Simulation summary

formula & case & functional & remark & result \\
\hline
adsorbate-free Co (0001) facet & Cl atom (in Cl2Ti; bonded to Ti, and to Co of the surface; one of 2 alike) of the adsorbed product of the step TiCl3* → TiCl2* + Cl* (earlier: TiCl4 dissociates at its bond to Cl), adsorbate coverage of 1.19 per nm² & RPBE ΔSCF on r²SCAN+rVV10 geometries & not checked against measurements; the product may have lower forms & core-level Cl 2p3/2 binding-energy shift (relative to Cl bonded to Ti in gaseous TiCl4, after adding the adsorbate-free surface's work function) -2.61 eV \\
bare α-Al2O3(0001) & Cl atom (in Cl3Si; bonded to Si) of the adsorbed product of the step SiCl3* → SiCl2* + Cl* (earlier: Si2Cl6 dissociates at its bond to SiCl3; SiCl3 = trichlorosilyl), coverage 0.73 per nm² & r²SCAN ΔSCF on r²SCAN+rVV10 geometries & not checked against measurements; the product may have lower forms & core-level Cl 2p3/2 binding-energy shift (relative to Cl bonded to Si in gaseous Si2Cl6) -2.36 eV; initial-state part of the Cl 2p3/2 shift (relative to Cl bonded to Si in gaseous Si2Cl6) -1.38 eV; final-state (screening) part of the Cl 2p3/2 shift (relative to Cl bonded to Si in gaseous Si2Cl6) -0.98 eV \\
adsorbate-free Al (111) facet & Cl atom (bonded to Ta; Cl-Ta 2.43 Å) of intact adsorbed TaCl5, adsorbate coverage of 0.91 per nm² & RPBE ΔSCF on r²SCAN+rVV10 geometries & not checked against measurements & core-level Cl 2p3/2 binding-energy shift (relative to Cl bonded to Ta in gaseous TaCl5, a mean over 5 such atoms, after adding the adsorbate-free surface's work function) -3.67 eV \\
α-quartz SiO$_2$(10-10) carrying 7.6 nm⁻² of vicinal silanols & Cl atom (bonded to Hf; 2.3 Å above the adsorbate-free surface's top heavy atom; one of 3 alike) of intact adsorbed HfCl4, adsorbate coverage of 0.76 per nm² & PBEsol ΔSCF on r²SCAN+rVV10 geometries & not checked against measurements & core-level Cl 2p3/2 binding-energy shift (relative to Cl bonded to Hf in gaseous HfCl4) -1.19 eV \\
ZrO$_2$(-111) (monoclinic, hydroxylated, bridging OH at 4.5 nm⁻²) & Cl atom (bonded to Al) of intact adsorbed AlCl3, adsorbate coverage of 0.75 per nm² & r²SCAN ΔSCF on r²SCAN+rVV10 geometries & not checked against measurements; a bond of the surface opens & core-level Cl 2p3/2 binding-energy shift (relative to Cl bonded to Al in gaseous AlCl3) -3.77 eV; initial-state part of the Cl 2p3/2 shift (relative to Cl bonded to Al in gaseous AlCl3) -2.63 eV; final-state (screening) part of the Cl 2p3/2 shift (relative to Cl bonded to Al in gaseous AlCl3) -1.14 eV \\
clean TiN(100) & Cl atom (in Cl4W; bonded to W, and to Ti of the surface; one of 4 alike) of reacted WCl6 (split into Cl4W (on N and Ti) and 2 × Cl (on Ti)), adsorbate coverage of 0.86 per nm² & PBEsol ΔSCF on r²SCAN+rVV10 geometries & not checked against measurements; other products may be lower & core-level Cl 2p3/2 binding-energy shift (relative to Cl bonded to W in gaseous WCl6, after adding the adsorbate-free surface's work function) -3.63 eV \\
bare (001) surface of monoclinic HfO$_2$ & Cl atom (bonded to Cl, and to Hf of the surface) of intact adsorbed Cl2, adsorbate coverage of 0.95 per nm² & PBEsol ΔSCF on r²SCAN+rVV10 geometries & not checked against measurements; the surface is metastable, as it has a lower form; partly dissociated, with a bond stretched by over 18%; at best metastable, as a reacted form is lower; a bond of the surface opens & core-level Cl 2p3/2 binding-energy shift (relative to Cl bonded to Cl in gaseous Cl2) -3.55 eV \\
clean InP(110) & Cl atom (bonded to Si, and to In of the surface) of intact adsorbed SiMe3Cl, adsorbate coverage of 0.68 per nm² & r²SCAN ΔSCF on r²SCAN+rVV10 geometries & not checked against measurements & core-level Cl 2p3/2 binding-energy shift (relative to Cl bonded to Si in gaseous SiMe3Cl) -0.41 eV; initial-state part of the Cl 2p3/2 shift (relative to Cl bonded to Si in gaseous SiMe3Cl) 1.45 eV; final-state (screening) part of the Cl 2p3/2 shift (relative to Cl bonded to Si in gaseous SiMe3Cl) -1.86 eV \\